DFT results

r2SCAN+rVV10 gives Cd substituting for Li in K2LiAlP2 in Ibam (1 in 4) a calculated maximum gap around the Fermi energy of 1.728 eV and a calculated occupied-unoccupied gap of 0.000 eV.
PET-MAD-S 1.6 (machine-learned potential) gives tetragonal La-Rh-Sn compound LaRhSn3 in No. 107 a lowest zone-centre optic mode frequency (negative when imaginary) of 59.38 cm⁻¹.